Calculated properties

| crystal | symmetry | system | theory | remark | result |
|---|---|---|---|---|---|
| β-phase Si3N4 (0001) surface with areal densities of 6.0 NH2/nm² and 6.0 NH/nm² | - | band of the rock of CH2 bonded to C and N (mixed with the rock of CH3 bonded to C; the lower in wavenumber of 2 such; one mode per cell) at the reacting site before the step N-Hf(NH2)(NEtMe)2* + NH3 → N-Hf(NH2)2(NEtMe)* + HNEtMe (earlier: Hf(NEtMe)4 binds at N-H and loses NEtMe as HNEtMe, then NH3 replaces the grafted group's NEtMe with NH2, releasing HNEtMe), cell covering 1.5 square nanometres | r2SCAN+rVV10 | such values missed their lab check in r2SCAN+rVV10 | harmonic wavenumber 803 cm⁻¹; harmonic frequency of the deuterated isotopologue (D replacing H) 590 cm⁻¹ |
| amine-functionalized monoclinic HfO2(001) (3.8 bridging NH2 per nm², 3.8 bridging OH per nm²) | - | band of the antisymmetric N-H stretch of weakly hydrogen-bonded NH2 bonded to two Hf (2 modes per cell) at the reacting site after the step N-H* + HfCl4 → N-HfCl3* + HCl, cell covering 1.1 square nanometres | rev-vdW-DF2 | such values missed their lab check in r2SCAN+rVV10; the product may have lower forms | intensity-weighted centroid of the harmonic frequencies 3420 cm⁻¹ |
| (110)-oriented silicon with hydrogen surface termination outside the reaction site | - | band of the Si-H stretch of SiH bonded to Ge and two Si (one mode per cell) at the reacting site after the step BH3(g) → BH2* + H* (at two bonded surface atoms (bare Ge and bare Ge)), cell covering 1.3 square nanometres | r2SCAN+rVV10 | the product may have lower forms | harmonic wavenumber 2154 cm⁻¹; anharmonic frequency (Morse estimate) 2075 cm⁻¹; harmonic frequency of the deuterated isotopologue (D replacing H) 1549 cm⁻¹ |
| zinc-blende CdTe | - | pair made of a fluorine substitutional on tellurium and a cadmium monovacancy, charge +1, Cs symmetry, local vibrational mode: the highest of 2 found about its light atoms, an asymmetric Cd-F-Cd stretch | RPBE at r2SCAN's lattice | the structure may be metastable in r2SCAN | harmonic vibrational frequency (64-site supercell, single k-point) 298 cm⁻¹ |
| wurtzite GaN | - | pair made of a scandium substitutional on gallium and a nitrogen interstitial, charge -1, C1 symmetry, local vibrational mode: the highest of 5, an asymmetric N-N-Ga stretch | HSE06 at r2SCAN's lattice | the structure may be metastable in r2SCAN | harmonic wavenumber 1146 cm⁻¹ |
| rhombohedral LaAlO3 | R-3c | N on O's site next to N on O's site, charge +3, C1 symmetry, local vibrational mode: the only one, mainly a stretch of N-N | r2SCAN | its lab check passed, but had no case like this | harmonic wavenumber 1859 cm⁻¹; vibrational frequency in the harmonic approximation with both defect N atoms labeled as ¹⁵N rather than ¹⁴N 1796 cm⁻¹ |
| Al2O3 (amorphous, surface OH: 7.2 nm⁻²) | - | loss peak (mostly the O-H stretch of hydrogen-bonded OH bonded to three Al) in the infrared difference spectrum (after less before, reacting groups only, field normal to the surface, 20 cm-1 line width) of the step O-H* + HfCl4 → O-HfCl3* + HCl, cell covering 1.1 square nanometres | r2SCAN+rVV10 | such values missed their lab check in r2SCAN+rVV10; one small patch, and a learned potential made the glass; other bonds also changed, which the equation doesn't show; the product may have lower forms | harmonic wavenumber 2180 cm⁻¹ |
| hydroxylated (101) face of α-cristobalite SiO2 with 4.9 OH nm⁻² present as single silanols | - | gain peak (mostly the O-H stretch of hydrogen-bonded OH bonded to Si) in the infrared difference spectrum (after less before, reacting groups only, field normal to the surface, 20 cm-1 line width) of the step Zr-O-H* + HfCl4 → Zr-O-HfCl3* + HCl (earlier: ZrCl4 binds at O-H and loses Cl as HCl, then H2O replaces the grafted group's Cl with OH, releasing HCl (three times)), cell covering 1.6 square nanometres | r2SCAN+rVV10 | such values missed their lab check in r2SCAN+rVV10; the product may have lower forms | harmonic wavenumber 3546 cm⁻¹ |
| bare (111)-oriented Ir | - | gain peak (mostly the C-H stretch of CH3 bonded to C) in the infrared difference spectrum (after less before, reacting groups only, field normal to the surface, 20 cm-1 line width) of the step Pt(MeCp)Me3 → Pt(MeCp)Me2* + Me*, cell covering 1.0 square nanometres | r2SCAN+rVV10 | such values missed their lab check in r2SCAN+rVV10; other bonds also changed, which the equation doesn't show; the product may have lower forms | harmonic wavenumber 3042 cm⁻¹ |
| hydroxylated monoclinic ZrO2(-111) (bridging OH density 4.5 nm⁻²) | - | band of the bend of OH bonded to Hf and two Zr (the lower in wavenumber of 2 such; one mode per cell) at the reacting site after the step O-HfCl3* + H2O → O-HfCl2(OH)* + HCl (earlier: HfCl4 binds at O-H and loses Cl as HCl), cell covering 1.3 square nanometres | PBEsol | such values missed their lab check in r2SCAN+rVV10; the product may have lower forms | harmonic wavenumber 600 cm⁻¹ |
| TiN(111) with a full layer of NH in place of the next N layer | - | band of the symmetric Mo-O stretch of O bonded to Mo (one mode per cell) at the reacting site after the step N-H* + MoO2Cl2 → N-MoO2Cl* + HCl, cell covering 0.9 square nanometres | rev-vdW-DF2 | such values missed their lab check in r2SCAN+rVV10; an idealized termination; the product may have lower forms | harmonic wavenumber 929 cm⁻¹ |
| amorphous InGaZnO4 with 6.9 OH per nm² | - | band of the bend of OH bonded to Ga (one mode per cell) at the reacting site after the step O-SiH2(NHtBu)* + H2O → O-SiH2(OH)* + tBuNH2 (earlier: SiH2(NHtBu)2 binds at O-H and loses NHtBu as tBuNH2), 1.2 nm² cell | rev-vdW-DF2 | such values missed their lab check in r2SCAN+rVV10; one small patch, and a learned potential made the glass; the product may have lower forms | harmonic wavenumber 846 cm⁻¹ |
| zinc-blende GaAs | F-43m | Be on Ga's site next to N on As's site, charge -1, C3v symmetry, local vibrational mode: the 2nd highest of 4, shared by the defect's N and Be, 2-fold degenerate | RPBE at r2SCAN's lattice | - | harmonic vibrational frequency (64-site supercell, single k-point) 473 cm⁻¹ |
| 4H-SiC | - | pair made of a magnesium substitutional on silicon and a vanadium substitutional on silicon, 4H polytype, charge -1, Cs symmetry, local vibrational mode: the 3rd highest of 5, mostly of atoms other than the defect's Mg, in a phonon gap | PBEsol at r2SCAN's lattice | its lab check passed, but had no case like this; the structure may be metastable in r2SCAN | harmonic wavenumber 694 cm⁻¹ |
| zinc-blende SiGe | - | pair made of a boron substitutional on silicon and a silicon monovacancy, an ordered alloy, charge 0, Cs symmetry, local vibrational mode: the 2nd highest of 3 | r2SCAN | the cell may be too small; may depend on the cell's size and k-points | harmonic wavenumber 554 cm⁻¹; mode wavenumber in the harmonic approximation (defect B as B-10 rather than B-11) 579 cm⁻¹ |
| Ge(100)-(2×1):H,OH (one of each per dimer, OH at the same end of every dimer in a row) | - | band of the N-C stretch of CH3 bonded to N (mixed with the N-C stretch of CH2 bonded to C and N; the higher in wavenumber of 2 such; 3 modes per cell) at the reacting site after the step O-H* + Hf(NEtMe)4 → O-Hf(NEtMe)3* + HNEtMe, cell covering 1.3 square nanometres | PBEsol | the product may have lower forms | intensity-weighted centroid of the harmonic frequencies 1149 cm⁻¹ |
| bare (111)-oriented Rh | - | band of the O-C stretch of CH3 bonded to O (one mode per cell) at the reacting site before the step OMe* + H* → MeOH (earlier: MeOH dissociates at a bond to H), cell covering 1.0 square nanometres | PBEsol | such values missed their lab check in r2SCAN+rVV10 | harmonic wavenumber 1012 cm⁻¹ |
| A-type La2O3 | - | pair made of an interstitial hydrogen atom and an oxygen interstitial, charge -1, at a 6-fold site of O, C2h symmetry, local vibrational mode: the highest of 5, a bend or wag of H across its bonds to O and O | HSE06 at r2SCAN's lattice | the structure may be metastable in r2SCAN | harmonic vibrational frequency (70-site supercell, single k-point) 1330 cm⁻¹ |
| bare (111)-oriented Al | - | band of the torsion of CH3 bonded to N (one mode per cell) at the reacting site after the step SiMe3(NMe2) → SiMe3* + NMe2*, cell covering 1.1 square nanometres | r2SCAN+rVV10 | such values missed their lab check in r2SCAN+rVV10; the product may have lower forms | harmonic wavenumber 310 cm⁻¹; harmonic frequency of the deuterated isotopologue (D replacing H) 247 cm⁻¹ |
| zinc-blende ZnS(110), with one H2S for each top Zn, a third of them split into SH and H | - | band of the less bonded S-H stretch of hydrogen-bonded SH2 bonded to Zn (one mode per cell) at the reacting site before the step S-H* + HfCl4 → S-HfCl3* + HCl, 1.2 nm² cell | PBEsol | - | harmonic wavenumber 2205 cm⁻¹ |
| bare Ag(111) | - | band of the umbrella of CH3 bonded to N (mixed with the antisymmetric deformation of CH3 bonded to Si; 2 modes per cell) at the reacting site after the step SiMe3(NMe2) → SiMe3* + NMe2*, 1.2 nm² cell | PBEsol | such values missed their lab check in r2SCAN+rVV10; the product may have lower forms | intensity-weighted centroid of the harmonic frequencies 1366 cm⁻¹ |
| hydroxylated MgO(111) at a bridging-OH coverage of 13.1 per nm² | - | band of the Mo-O stretch of O bonded to three Mg and Mo (mixed with the symmetric Mg-O stretch of O bonded to three Mg and Mo; skeletal bend at Mg bonded to six O; one mode per cell) at the reacting site after the step O-H* + MoO2Cl2 → O-MoO2Cl* + HCl, cell covering 0.9 square nanometres | rev-vdW-DF2 | such values missed their lab check in r2SCAN+rVV10; the product may have lower forms | harmonic wavenumber 743 cm⁻¹ |
| HfSiO4 | I41/amd | F on O's site next to Si on Hf's site, charge 0, C1 symmetry, local vibrational mode: the only one, mainly a stretch of Si-F, in a phonon gap | RPBE at r2SCAN's lattice | its lab check passed, but had no case like this | harmonic wavenumber 797 cm⁻¹ |
| bare (110)-oriented Mo | - | band of the rock of CH3 bonded to three Mo (the higher in wavenumber of 2 such; one mode per cell) at the reacting site after the step Pt(MeCp)Me3 → Pt(MeCp)Me2* + Me*, cell covering 1.1 square nanometres | PBEsol | such values missed their lab check in r2SCAN+rVV10; other bonds also changed, which the equation doesn't show; the product may have lower forms | harmonic wavenumber 674 cm⁻¹ |